Calculated properties

Pt substituted at the W position in non-crystalline WN, mean across local environments, one per site / PBEsol on r2SCAN geometries (remark: not checked against measurements; a learned potential made the glass; some hops differ from the host atom's; some hops don't start from their lowest state; sites were chosen for an easy hop of the host's atom) / binding energy to a neighbouring W vacancy (positive if they attract) -0.02 eV
Ag substituted at the W position in non-crystalline W36Si14N50, mean across local environments, one per site / PBEsol on r2SCAN geometries (remark: not checked against measurements; a learned potential made the glass; some hops differ from the host atom's; only 2 sites gave a value; sites were chosen for an easy hop of the host's atom) / binding energy to a neighbouring W vacancy (positive if they attract) 0.59 eV